r²SCAN-D4//PBE0-D3(BJ) run on gaseous MoOF finished: energy of the broken-symmetry doublet relative to the quartet = 46.4 kJ/mol
transition-state theory on optB88-vdW//r²SCAN+rVV10 run on pristine (100) surface of TiN, thiophene adsorbed, 1.16 nm² cell, gas at 10 Pa (remark: not checked against measurements) finished: log10 of the equilibrium fractional coverage by the intact molecule at 250 °C, ignoring reactions = -4.0
r²SCAN-D4//ωB97X-D3(BJ) run on the gas-phase dissociative electron attachment e⁻ + C2HF5 → CF3CHF + F⁻, parent molecule: pentafluoroethane (remark: not checked against measurements) finished: thermochemical reaction threshold ΔE(0 K) = 1.58 eV
r²SCAN on r²SCAN+rVV10 geometries run on pristine tungsten (110) substrate, surface W atom (bonded to 10 W, and to 2 C of the adsorbate; level with the adsorbate-free surface's top heavy atom; one of 2 alike) beside intact adsorbed 3-hexyne, coverage 0.88 per nm² finished: atoms-in-molecules (AIM) charge on W in the ground state = 0.30 e, q_Bader(W) with the core hole (hole charge included) = -0.28 e
r²SCAN run on low-density amorphous InGaZnO4 (5.24 g/cm³), O atom (bonded to 2 In, 1 Ga and 1 Zn; 2.78 Å from the defect) at an O vacancy holding one H (charge +1; as H on metal; the missing O was bonded to 1 In, 1 Ga and 1 Zn; nearest metals Zn at 1.8 Å, In at 2.0 Å, Ga at 2.8 Å, Zn at 3.0 Å and Zn at 3.3 Å) (remark: not checked against measurements; a learned potential made the glass; the structure isn't a minimum in HSE06; without the cell's charged background, about 0.2 eV higher per unit of positive charge; with the core hole its sign may differ) finished: initial-state O 1s core-level shift (CLS) from the mean O binding energy in the defect-free film = 0.29 eV, O 1s binding energy shift in the initial-state approximation, relative to the same atom without the defect = 0.19 eV
RPBE//rev-vdW-DF2 run on SiClF3* dissociation to SiF3* + Cl* on the CoSi(100) surface exposing both Co and Si (remark: DFT didn't follow the whole path; the reactant is unbound in this method, so this means little) finished: Ea from the adsorbed reactant = 0.56 eV
PBEsol on r²SCAN+rVV10 geometries run on (11-20) 180° domain wall in wurtzite Zn0.750Mg0.250O, the armchair inversion boundary, one random arrangement of 240 sites (remark: not checked against measurements) finished: domain-wall energy = 179 mJ/m², average Peierls-type barrier for one-step motion of a flat domain wall = 114 mJ/m²
r²SCAN+rVV10//rev-vdW-DF2 run on *CO2 → *CO + *O on RuAl(100) (Al-terminated) (remark: the same calculation in rev-vdW-DF2 missed its lab check) finished: Ea from the adsorbed reactant = 1.18 eV, ETS − E(gas-phase reactant) = -0.60 eV
r²SCAN+rVV10 run on SiI4 on beta-Si3N4 (0001) having 6.0 NH2/nm² plus 6.0 NH/nm², coverage 0.67 per nm², intact finished: min. d(H···I), H-bond with surface N-H as the donor = 2.92 Å, maximum change in I–Si bond length upon adsorption = 0.022 Å
r²SCAN+rVV10//rev-vdW-DF2 run on CHOH surface species on ScSi(010) with Sc and Si in the topmost layer (axis lengths c < a < b) (remark: the same calculation in rev-vdW-DF2 missed its lab check) finished: formation energy taking CH4(g), H2O(g) and H2(g) as reference states = 1.81 eV
HSE06 on r²SCAN geometries run on a-InGaZnO (In:Ga:Zn = 3:1:2), O atom (bonded to 2 In, 1 Ga and 1 Zn; 2.67 Å from the defect) at interstitial H (charge -1; as H on metal; nearest metals Zn at 1.7 Å, Zn at 1.7 Å, In at 3.0 Å, In at 3.2 Å and Ga at 3.3 Å) (remark: such values missed their lab check; a learned potential made the glass; the structure isn't a minimum in HSE06; usually not the lowest form at this charge; includes a lasting rearrangement of the glass) finished: C_Q(¹⁷O) = 3.82 MHz
rev-vdW-DF2//r²SCAN+rVV10 run on ZnEt2 adsorbed on bare GaAs(110), coverage 0.74 per nm², intact (remark: the same calculation in r2SCAN+rVV10 missed its lab check; at best metastable, as a reacted form is lower in r2SCAN+rVV10) finished: adsorption energy, defined as E(adsorbate/surface) − E(surface) − E(free adsorbate) = -0.71 eV
ωB97M(2)//PBE0-D3(BJ) run on gas-phase reaction CH3CH2CH2N(CH3)CH3 → HN(CH3)2 + CH3CHCH2 (remark: not checked against measurements) finished: reaction enthalpy ΔrH at T = 298 K = 78.9 kJ mol⁻¹
HSE run on monoclinic HfO2 in P21/c, interstitial B, charge 0, spin 1/2, about C1 symmetry, nucleus: Hf with 7 O at 2.06 to 2.36 Å and 1 B at 2.39 Å, 2.39 Å from the atom with the most spin (remark: hardly checked against measurements for such a metal; this charge is never the stable one; the orbital term is left out, and may be large; the isotropic part lacks core polarization) finished: smallest-magnitude principal value of the ¹⁷⁷Hf hyperfine tensor = -23.5 MHz, ¹⁷⁷Hf principal hyperfine coupling constant (middle by magnitude) = -24.1 MHz, ¹⁷⁷Hf HFC principal value Aii (greatest in magnitude) = -26.3 MHz
B2GP-PLYP-D3(BJ)//ωB97X-D3(BJ) run on gas-phase ion-pair formation e⁻ + GeHEt → GeEt⁺ + H⁻ + e⁻ (remark: not checked against measurements) finished: thermochemical reaction threshold ΔE(0 K) = 9.14 eV
GGA-PBEsol run on Sr-site-substituted SrTiO3 in the perovskite structure (3 Ba per 4 f.u.), lowest arrangement found, (111) film at 0% biaxial strain, space group Pm, pseudocubic axes a ≤ b ≤ c (remark: not checked against measurements; for one orientation of the dopants) finished: unit cell parameter a = 3.956 Å, b-axis lattice constant = 3.970 Å, unit-cell edge length c = 3.970 Å, V per formula unit = 62.34 Å^3, average cation–anion–cation bond angle between linked octahedra = 173.1 °, max. cell-angle deviation from 90° = 0.1 °
PBEsol + Landauer transport run on the asymmetric 33° grain boundary (-7 7 -2)/(-5 5 -6) in θ-CuAl2 (remark: the same calculation in r2SCAN missed its lab check on pure metals' clean boundaries; may depend on the cell's size) finished: RA = 1.34 fΩ m², mean reflection coefficient for electrons arriving from the (-7 7 -2) grain = 55.8 %, mean reflection coefficient for electrons arriving from the (-5 5 -6) grain = 58.2 %, Landauer conductance divided by cross-sectional area = 0.4242 ×10¹⁵ S/m²
r²SCAN (VASP) run on Ru in Fm-3m, Cu on Ru's site at the intrinsic stacking fault on (111) finished: Bader charge on Cu at the site closest to the fault plane = 0.1 e, distance from Cu on the site closest to the fault plane to its nearest Ru neighbor = 2.659 Å, Cu off-site displacement (site nearest the fault plane) = 0.05 Å, Bader charge of Cu far from the fault = 0.1 e, shortest Cu–Ru bond length far from the fault = 2.696 Å, off-site shift Δr(Cu) at a site remote from the fault = 0.00 Å
r²SCAN+rVV10 on rev-vdW-DF2 geometries run on α-cristobalite SiO2(101) with 4.9 single silanols per nm², ordered monolayer of the silanetriol C2H8O3Si (O-H* + R-Si(OH)3 → O-Si(OH)2R* + H2O, R = ethyl), 4.9 molecules per nm², 2 per cell (remark: not checked against measurements; the silanes aren't cross-linked) finished: reaction energy per molecule relative to the uncoated surface and gas-phase molecules (negative = favorable) = -0.85 eV
scalar-relativistic r²SCAN run on an isolated pair of neutral Ag and I atoms, lowest electronic state found, spin-unrestricted finished: S² expectation value at an internuclear distance of 0.8 Å = 2.01, S² expectation value at an internuclear distance of 0.9 Å = 0.52, S² expectation value at an internuclear distance of 1 Å = 0.00, S² expectation value at an internuclear distance of 1.1 Å = 0.00, S² expectation value at an internuclear distance of 1.2 Å = 0.00, S² expectation value at an internuclear distance of 1.3 Å = 0.00
HSE06-D3(BJ)//r²SCAN+rVV10 with a ωB97M-V cluster correction run on Cl-terminated Si(100)-(2×1) (one Cl per dimer atom), etch step (*Si)2(*SiCl)Si• + COF2(g) → (*Si)2(*SiCl)SiF + COF(g) (the dangling bond taking F from COF2), 1.18 nm² cell (remark: not checked against measurements) finished: ΔE_rxn with reactants and products at infinite separation = -0.45 eV, adsorbed product complex energy with respect to the isolated reactants = -0.60 eV, desorption energy E_des of the volatile product = 0.15 eV
PBE0-D3(BJ)//ωB97X-D3(BJ) run on gas-phase dissociation Ni(C2Me2)(CO)3 → Ni(CO)3 + MeC≡CMe, C2Me2: 2-butyne (remark: not checked against measurements) finished: bond strength (BDE, 0 K) = 0.58 eV
r²SCAN+rVV10 run on Al(111)/w-Al0.67Sc0.33N(0001)/Al(111) capacitor in short circuit, 8 cation planes thick, ordered alloy with zigzag chains of the rarer cation, fcc Al strained to fit the film, abrupt single-domain model, with 2/3 N added for each outermost cation at its top interface, polarized away from the top interface, planes counted from the interface that the polarization points away from (remark: not checked against measurements; an electrode reconstructed) finished: mean QTAIM charge of the cations in cation plane 7 = 2.23 e, mean QTAIM charge of the cations in cation plane 8 = 2.05 e
DFT-LDA run on Al0.75Sc0.25N (wurtzite), Ge content 6.25% of cation sites, compensating cation vacancies 2.08% of cation sites, stress-free, one quasi-random Al32Sc12Ge3N48 cell, lowest unconstrained path found for polarization reversal in 48 formula units (remark: not checked against measurements) finished: polarization switching barrier = 66.7 meV per formula unit
RPBE on r²SCAN+rVV10 geometries run on individual Re atom on a free-standing 1H-MoS2 monolayer in which O occupies one S site of the upper S plane (remark: the same calculation in r2SCAN+rVV10 missed its lab check) finished: ΔE at the most stable site, relative to an adatom on the defect-free sheet = -1.53 eV, relative energy of the pass-through transition state (zero: adatom on pristine sheet) = 1.74 eV
optB88-vdW//rev-vdW-DF2 run on ε-TaN(10-11) surface reaction Ta(NH)Br3(ad) + H(ad) → Ta(NH)Br2(ad) + HBr(ad) (N termination) (remark: this method puts whole depositions too far uphill) finished: ΔrE for separately adsorbed species = 1.60 eV
r²SCAN run on amorphous In-Ga-Zn oxide (In:Ga:Zn = 10:1:1), In atom (with a share of the trapped electrons; neighbours O at 2.05, 2.15 and 2.28 Å; nearest metal In at 2.88 Å; 1.3 Å from the defect) at an O vacancy (charge 0; the missing O was bonded to 3 In; nearest metals In at 1.3 Å, In at 1.9 Å, In at 2.5 Å, In at 3.6 Å and In at 3.6 Å) (remark: not checked against measurements; a learned potential made the glass; includes a lasting rearrangement of the glass; with the core hole its sign may differ) finished: initial-state In 1s core-level shift (CLS) from the mean In binding energy in the defect-free film = 0.53 eV, In 1s binding energy shift in the initial-state approximation, relative to the same atom without the defect = 0.89 eV
RPBE//rev-vdW-DF2 run on adsorbed CH2CHCH on the Si-terminated (111) surface of CoSi2 at a preadsorbed Si coverage of 16.1 atoms nm⁻², 1.12 nm² cell (remark: the same calculation in rev-vdW-DF2 missed its lab check on clean surfaces) finished: energy of formation from CH4(g) and H2(g) = 3.41 eV, shift in adsorption energy vs. the clean surface (positive if weaker) = -0.38 eV
PBE0-D3(BJ)//ωB97X-D3(BJ) run on the gas-phase dissociative ionization e⁻ + CH2(SiCl3)2 → SiCl3CHSiCl3⁺ (rearranged) + H + 2 e⁻, parent molecule: bis(trichlorosilyl)methane (remark: not checked against measurements) finished: thermochemical reaction threshold ΔE(0 K) = 12.85 eV
rev-vdW-DF2 run on MoF6 adsorbed on the Mo-precovered (19.4 nm⁻²), Si-terminated (112) surface of tetragonal MoSi2, 1.24 nm² cell (remark: this method missed its lab check on clean surfaces; the surface itself rearranges; the layer rearranges into a lower form than its reference; an adsorbed state may be short-lived; a ligand has nearly left the adsorbed molecule; it binds differently on the clean surface) finished: shift in adsorption energy vs. the clean surface (positive if weaker) = -2.89 eV
ωB97M-V//ωB97X-D3(BJ) run on gas-phase dissociative ionization e⁻ + Ir(allyl)(CO) → Ir(CO)⁺ + allyl + 2 e⁻ (remark: not checked against measurements; unsure, as CCSD(T) disagrees) finished: thermochemical reaction threshold ΔE(0 K) = 11.29 eV
r²SCAN+rVV10 run on Al-doped polar orthorhombic Hf0.5Zr0.5O2 (Pca2₁) with Al on 6.25% of cation sites and charge-compensating vacancies on 1.56% of O sites, stress-free, one quasi-random Hf15Zr15Al2O63 cell, uniform polarization reversal with the polar and spacer layers swapping roles finished: average anion displacement relative to the cations = 0.465 Å, effective anion charge averaged over the switching path = -1.96 e